Simulation summary

The etch step (*O)3SiF + Cl2(g) → (*O)2SiClF + *OCl (Cl2 breaking the Si-O back bond) on low-cristobalite SiO2(101) carrying 4.9 single silanol (≡Si–OH) sites per nm² (lateral cell size: 1.63 nm²) was studied in HSE06-D3(BJ)//r2SCAN+rVV10, where its calculated electronic gap of the starting thin slab model, counting surface states equals 7.76 eV, its position of the slab's highest filled level prior to reaction, with the vacuum level set to zero equals -9.13 eV, its E_LUMO − E_vac of the slab before reaction equals -1.37 eV, its calculated band gap of the thin slab at the transition state, including surface states equals 1.91 eV and its calculated energy gap Eg of the thin slab with its surface states after reaction, before product desorption equals 5.44 eV. The etch step F2(g) → 2 F (together on a further Ge), with the surface's Ge-Ge parted (the first reaction of F2 near the Ge-Ge dimer bond of (*Ge)2(*GeH)GeF) on hydrogen-passivated Ge(100)-2×1 surface with one hydrogen atom on each dimer atom (lateral cell size: 1.28 nm²) was studied in r2SCAN+rVV10 (remark: its k-points omit Γ, so the gap may be too wide), where its calculated electronic gap of the starting thin slab model, counting surface states equals 1.39 eV and its calculated energy gap Eg of the thin slab with its surface states after reaction, before product desorption equals 0.31 eV.